DFT results

At the HSE06 hybrid DFT level, Si on O's site in α-Ga2O3 in R-3c (remark: the host's gap may be too narrow) shows a charge-state transition level (4+/2+) under the CBM of 0.69 eV.
At the HSE06 hybrid DFT level, interstitial oxygen in amorphous indium zinc oxide (In:Zn = 1:2) (at a site where it rests at charge 0 as a peroxide ion, with O bonded to Zn at 1.97 Å, Zn at 2.08 Å, and O bonded to In at 2.13 Å, In at 2.23 Å, Zn at 2.42 Å) (remark: a learned potential made the glass; not checked against measurements, and a related check on crystals missed; a single hole may be bound too weakly; one site in one model; includes a lasting rearrangement of the glass) shows a charge-state transition level (1-/2-) under the CBM of 0.93 eV and a charge-state transition level (1-/2-) referenced to the VBM of 1.13 eV.
According to r2SCAN meta-GGA, interstitial hydrogen in amorphous indium magnesium oxide (In:Mg = 5:1) (sample-averaged) (remark: a learned potential made the glass; not checked against measurements; the RPA puts such levels lower in energy; some of its traps are shallow in r2SCAN, and may ionise in a larger cell) has a trap depth below EC of the (+1/-1) level, with the energetically preferred site taken for each charge of -1.08 eV.
According to HISS, a-In-Ga-Zn-O (In:Ga:Zn = 1:1:2) containing an O_i defect (at a site where it rests at charge 0 as a peroxide ion, with O bonded to Zn at 1.97 Å, In at 2.17 Å, and O bonded to Zn at 2.06 Å, Zn at 2.06 Å, Zn at 2.41 Å) (remark: a learned potential made the glass; not checked against measurements, and a related check on crystals missed; one site in one model) has a charge-state transition level (0/2-) under the CBM of 1.25 eV and a charge-state transition level (0/2-) referenced to the VBM of 2.22 eV.
According to r2SCAN meta-GGA, a-In-Ga-Zn-O (In:Ga:Zn = 1:2:1) containing an O_i defect (at a site where it rests at charge 0 as a peroxide ion, with O bonded to In at 2.11 Å, Zn at 2.11 Å, and O bonded to Ga at 1.85 Å, In at 2.32 Å) (remark: a learned potential made the glass; not checked against measurements, and a related check on crystals missed; a single hole may be bound too weakly; one site in one model) has a charge-state transition level (0/1-) under the CBM of 1.20 eV, a charge-state transition level (0/1-) referenced to the VBM of 0.51 eV and a charge-state transition level (1-/2-) referenced to the VBM of 0.55 eV.
At the r2SCAN+rVV10 level, O on B's site beside O on N's site in free-standing monolayer h-BN (remark: the same atoms are lower as another defect; the conduction band edge is a weakly bound state; such values missed their lab check) shows a charge-state transition level (1+/0) under the CBM of 5.62 eV and a charge-state transition level (0/1-) under the CBM of 1.10 eV.
At the DD-PBE0 level, the Cl-for-O substitution in amorphous In-Ga oxide with 1 In to every 5 Ga (O site, originally CN = 3 with r(O–Ga) = 1.83, 1.95, 1.95 Å) (remark: a learned potential made the glass; not checked against measurements; one site in one model; one of its charges may have a lower form; includes a lasting rearrangement of the glass) shows a charge-state transition level (1+/1-) under the CBM of -0.08 eV.
According to HISS, F on O's site in amorphous InGaZnO4 of low density (5.24 g/cm³) (at an O site originally bonded to Ga at 1.86 Å, Ga at 1.90 Å, Zn at 2.03 Å, Zn at 2.27 Å) (remark: a learned potential made the glass; not checked against measurements; one site in one model; one of its charges may have a lower form; the ion has left its site, so it's more like an interstitial near a neutral vacancy; includes a lasting rearrangement of the glass) has a charge-state transition level (1+/1-) under the CBM of -0.19 eV.
According to DD-PBE0, self-trapped holes (a peroxide at charge +2) in amorphous Ga-Zn oxide (Ga:Zn = 1:2) (within a few Å of an O atom contributing to the VBM, initially fourfold coordinated by Zn (1.94, 1.95, 1.99, 2.04 Å)) (remark: a learned potential made the glass; not checked against measurements, and a related check on crystals missed; one site in one model) has a charge-state transition level (2+/0) under the CBM of 2.90 eV and a charge-state transition level (2+/0) referenced to the VBM of 1.08 eV.
At the HSE06 hybrid DFT level, an O vacancy in amorphous In-Sn oxide (In:Sn = 9:1) (mean over 8 sites with 3 In + 1 Sn around the O site) (remark: a learned potential made the glass; not checked against measurements; the RPA puts such levels lower in energy; some of its traps are shallow in r2SCAN, and may ionise in a larger cell; leaves out sites that trap nothing; at some sites another trap is over 1 eV lower) shows an EC − ε(+2/0), both charge states at one site of -0.49 eV.
At the r2SCAN meta-GGA level, H at an interstitial site of a-InGaSnZnO (In:Ga:Sn:Zn = 2:1:1:2) (sample-averaged) (remark: a learned potential made the glass; not checked against measurements; the RPA puts such levels lower in energy; some of its traps are shallow in r2SCAN, and may ionise in a larger cell) shows a trap depth below EC of the (+1/-1) level, with the energetically preferred site taken for each charge of -0.91 eV.
At the HSE06 (relaxed in HSE06) level, interstitial oxygen in amorphous indium gallium oxide (In:Ga = 2:1) (site whose relaxed q = 0 state is a peroxy group, bonds in Å: first O to Ga 1.92 and In 2.18, second O to In 2.15 and 2.26) (remark: a learned potential made the glass; not checked against measurements, and a related check on crystals missed; one site in one model) shows a charge-state transition level (0/1-) under the CBM of 0.35 eV, a charge-state transition level (1-/2-) under the CBM of 1.29 eV, a charge-state transition level (0/2-) referenced to the VBM of 1.66 eV, a charge-state transition level (0/1-) referenced to the VBM of 2.13 eV and a charge-state transition level (1-/2-) referenced to the VBM of 1.19 eV.
According to HISS, interstitial H in amorphous In2O3 (in cells of 150 atoms) (simulation cell of 150 atoms, sample ID 1) (remark: a learned potential made the glass; not checked against measurements) has a depth of the (+1/-1) level below the conduction band edge with each charge state at its most stable site and only the hydride counted at -1 of -1.11 eV and a trap depth below EC of the (+1/-1) level, with the energetically preferred site taken for each charge of -0.52 eV.
According to HISS, chlorine incorporated in place of oxygen in an amorphous oxide of In, Ga and Zn in the atomic ratio 2:3:1 (site: O, original neighbors: Ga 1.88 Å, Ga 2.02 Å, Zn 2.12 Å, In 2.22 Å) (remark: a learned potential made the glass; not checked against measurements; one site in one model; one of its charges may have a lower form; includes a lasting rearrangement of the glass) has a charge-state transition level (1+/1-) under the CBM of -0.63 eV.
At the HSE06 hybrid DFT level, a Cu interstitial (Cu_i) in orthorhombic GeSe (remark: a lower state may be missing; less sure for a partly filled d or f shell; this method missed its lab check) shows a charge-state transition level (1+/1-) under the CBM of 0.30 eV.
According to HSE06 hybrid DFT, a Ru interstitial (Ru_i) in tetragonal BaTiO3 in P4mm, #99 (remark: the perfect host is probably unstable at 0 K; a lower state may be missing; less sure for a partly filled d or f shell; the host's gap is unsure; this method missed its lab check) has a charge-state transition level (1+/0) under the CBM of 0.31 eV.